DFT results

According to r²SCAN, Nb_V (site 2 of 3) in V₅Pd (space group C2/m) (substitution level 1/20) has a density of states within about 0.4 eV of the Fermi level of 0.997 states/eV per atom.
At the r2SCAN+rVV10 level, Pt3Ag (space group P-6m2) shows a density of states within about 0.4 eV of the Fermi level of 1.039 states/eV per atom.
According to HSE06, C_O in α-SnO (space group P4/nmm) (substitution level 1/16) (remark: doubtful: the average over energy may be far from the value at the Fermi level itself, and can even change the other way) has a density of states within about 0.4 eV of the Fermi level of 0.073 states/eV per atom.
At the LDA level, Sb_Bi (next to 6 Hf) in Hf₃ZrBi₂P₂ (space group P3m1) (25% Sb-doped) shows a density of states within about 0.4 eV of the Fermi level of 0.325 states/eV per atom.
According to HSEsol, a neutral Si vacancy (site 4 of 5) in Ge4Si5C3 (space group P3m1) (48-atom cell) has a density of states within about 0.4 eV of the Fermi level of 0.100 states/eV per atom.
According to PBEsol, neutral Ru_Zr in ScZrRu₂ (space group Fm3̄m) (32-atom host supercell) (remark: doubtful: the average over energy may be far from the value at the Fermi level itself, and can even change the other way) has a density of states within about 0.4 eV of the Fermi level of 0.515 states/eV per atom.
According to rev-vdW-DF2, Ge_Sn (site 5 of 5) in Zr₄NbNi₅Sn₅ (space group R3m) (substitution level 1/15) has a density of states within about 0.4 eV of the Fermi level of 0.315 states/eV per atom.
At the HSE06 level, a neutral Cu vacancy in Ba2AgCu (space group R3m) (28-atom cell) shows a density of states within about 0.4 eV of the Fermi level of 0.673 states/eV per atom.